{"formula": "tetragonal Mg₉In₄", "sg": "No. 87", "case": "neutral magnesium antisite on the indium site, magnesium-rich, 39 atoms/cell", "xc": "LDA", "remark": "doubtful: it includes the strain energy of another functional's geometry", "formation energy [eV]": 0.01}
{"formula": "tetragonal Hf₃Zr₂VN₆", "sg": "No. 99", "case": "neutral vanadium vacancy, 48 atoms per supercell, pure elements as reference", "xc": "PET-OMat-S (machine-learned potential)", "remark": "not the ground state", "formation energy [eV]": 0.31}
{"formula": "trigonal Hf₃PtCu₂Zn₃", "sg": "No. 157", "case": "neutral interstitial carbon atom, 27 atoms per supercell, pure elements as reference", "xc": "optB88-vdW", "remark": "doubtful: it includes the strain energy of another functional's geometry", "formation energy [eV]": 0.03}
{"formula": "Ca9In4N", "sg": "P-1", "case": "neutral N interstitial, 28-atom cell, from the pure elements", "xc": "PBEsol", "formation energy [eV]": -1.72}
{"formula": "hexagonal TaNb₂WS₈", "sg": "No. 187", "case": "neutral sulfur vacancy (site 3 of 4), 48 atoms per supercell, pure elements as reference", "xc": "rVV10", "formation energy [eV]": 2.50}
{"formula": "monoclinic Sc₄H₁₁F", "sg": "No. 8", "case": "neutral scandium vacancy (next to 11 H), 32 atoms per supercell, pure elements as reference", "xc": "r²SCAN+D3(BJ)", "formation energy [eV]": 5.44}
{"formula": "orthorhombic Al₄N₃P", "sg": "No. 36", "case": "neutral nitrogen vacancy (site 2 of 2), 48 atoms per supercell, pure elements as reference", "xc": "HSE06", "formation energy [eV]": 4.56}
{"formula": "monoclinic Ti₅Te₈", "sg": "No. 12", "case": "neutral interstitial carbon atom, tellurium-rich, 26 atoms/cell", "xc": "PBEsol", "formation energy [eV]": 1.96}
{"formula": "tetragonal BaSr₂Zn", "sg": "No. 99", "case": "neutral barium antisite on the strontium site (12-fold site), 32 atoms per supercell, pure elements as reference", "xc": "r²SCAN", "formation energy [eV]": 0.07}
{"formula": "cubic Cs₃SO₄F", "sg": "No. 215", "case": "neutral interstitial oxygen, 36 atoms per supercell, pure elements as reference", "xc": "HSE06", "remark": "doubtful: it includes the strain energy of another functional's geometry", "formation energy [eV]": 3.46}
{"formula": "orthorhombic Sc₄As₃S", "sg": "No. 65", "case": "neutral sulfur antisite on the arsenic site (site 1 of 2), 32 atoms per supercell, pure elements as reference", "xc": "PBEsol", "formation energy [eV]": -1.19}
{"formula": "tetragonal Ca₂SnBi₄", "sg": "No. 139", "case": "neutral calcium vacancy, 28 atoms per supercell, pure elements as reference", "xc": "PBEsol", "remark": "doubtful", "formation energy [eV]": 2.26}
{"formula": "triclinic WAl₅", "sg": "No. 2", "case": "neutral tungsten antisite on the aluminum site (next to 9 Al and 3 W), tungsten-rich, 36 atoms/cell", "xc": "r²SCAN", "formation energy [eV]": 0.53}
{"formula": "monoclinic Cd₂HgS₃", "sg": "No. 8", "case": "neutral mercury vacancy (site 2 of 2), 36 atoms per supercell, pure elements as reference", "xc": "LDA", "remark": "doubtful: it includes the strain energy of another functional's geometry", "formation energy [eV]": 3.09}
{"formula": "monoclinic calcium strontium orthosilicate", "sg": "No. 11", "case": "neutral silicon vacancy, 28 atoms per supercell, pure elements as reference", "xc": "optB88-vdW", "remark": "doubtful: it includes the strain energy of another functional's geometry", "formation energy [eV]": 11.34}
{"formula": "hexagonal Ti₅Sn₃O", "sg": "No. 193", "case": "neutral interstitial oxygen, 36 atoms per supercell, pure elements as reference", "xc": "HSE06", "remark": "doubtful: it includes the strain energy of another functional's geometry", "formation energy [eV]": -2.46}
{"formula": "tetragonal Zr₂AuAg", "sg": "No. 99", "case": "neutral zirconium antisite on the silver site, 32 atoms per supercell, pure elements as reference", "xc": "r²SCAN+SOC", "remark": "doubtful: it includes the strain energy of another functional's geometry", "formation energy [eV]": 1.16}
{"formula": "monoclinic Sc₂In₃Ga₃N₈", "sg": "No. 8", "case": "neutral scandium vacancy (site 2 of 2), 32 atoms per supercell, pure elements as reference", "xc": "MACE-MPA-0 (machine-learned potential)", "remark": "doubtful: the cell, or its vacuum, may be too small for this result", "formation energy [eV]": 7.79}
{"formula": "Ge2Si3C3", "sg": "Amm2", "case": "neutral Ge interstitial, 32-atom cell, from the pure elements", "xc": "SOGGA", "remark": "doubtful: it includes the strain energy of another functional's geometry", "formation energy [eV]": 3.07}
{"formula": "orthorhombic SrScAgSSe₂", "sg": "No. 63", "case": "neutral interstitial lithium atom, 36 atoms per supercell, pure elements as reference", "xc": "LDA", "remark": "doubtful: it includes the strain energy of another functional's geometry", "formation energy [eV]": -0.47}
{"formula": "tetragonal Ca₂Ir₄Ga₃Sn", "sg": "No. 115", "case": "neutral calcium antisite on the gallium site (4-fold site), 30 atoms per supercell, pure elements as reference", "xc": "SevenNet-0 (machine-learned potential)", "formation energy [eV]": -0.23}
{"formula": "SnGe6STe6", "sg": "Cm", "case": "neutral Ge vacancy (site 6 of 6), 42-atom cell, from the pure elements", "xc": "r²SCAN+rVV10", "formation energy [eV]": 0.19}
{"formula": "orthorhombic Sc₄InAlN₆", "sg": "No. 25", "case": "neutral nitrogen vacancy (site 4 of 6), 48 atoms per supercell, pure elements as reference", "xc": "PBEsol", "formation energy [eV]": 2.36}
{"formula": "tetragonal NbIn", "sg": "No. 139", "case": "neutral niobium vacancy, niobium-rich, 24 atoms/cell", "xc": "HSE06", "remark": "doubtful: it includes the strain energy of another functional's geometry", "formation energy [eV]": 1.75}
{"formula": "tetragonal LaMn₄Al₈", "sg": "No. 139", "case": "neutral aluminum antisite on the manganese site, 26 atoms per supercell, pure elements as reference", "xc": "MACE-MPA-0 (machine-learned potential)", "remark": "not the ground state", "formation energy [eV]": 0.08}
{"formula": "tetragonal ScZr₃Sn₂", "sg": "No. 115", "case": "neutral zirconium vacancy (8-fold site), 24 atoms per supercell, pure elements as reference", "xc": "r²SCAN", "formation energy [eV]": 1.10}
{"formula": "WMoSe4", "sg": "P-6m2", "case": "neutral F interstitial, 24-atom cell, from the pure elements", "xc": "rVV10", "formation energy [eV]": -0.19}
{"formula": "orthorhombic Ga₄Al₃As₇", "sg": "No. 44", "case": "neutral gallium vacancy (site 2 of 4), 28 atoms per supercell, pure elements as reference", "xc": "HSE06", "remark": "doubtful: it includes the strain energy of another functional's geometry", "formation energy [eV]": 4.36}
{"formula": "monoclinic Cs₂OsO₂F₄", "sg": "No. 12", "case": "neutral oxygen vacancy, 36 atoms per supercell, pure elements as reference", "xc": "r²SCAN", "formation energy [eV]": 3.32}
{"formula": "orthorhombic InGaAl₃Sb₅", "sg": "No. 44", "case": "neutral interstitial antimony, 50 atoms per supercell, pure elements as reference", "xc": "PBEsol", "formation energy [eV]": 2.77}
{"formula": "Rh3Pt5", "sg": "I4/mmm", "case": "neutral Rh vacancy (next to 10 Pt and 2 Rh), 32-atom cell, Rh-rich", "xc": "N12", "remark": "doubtful: it includes the strain energy of another functional's geometry", "formation energy [eV]": 1.33}
{"formula": "rhombohedral Ba₈Rh₃Ag", "sg": "No. 166", "case": "neutral barium vacancy (next to 1 Ag and 2 Rh), 24 atoms per supercell, pure elements as reference", "xc": "optB88-vdW", "remark": "doubtful: it includes the strain energy of another functional's geometry", "formation energy [eV]": 1.59}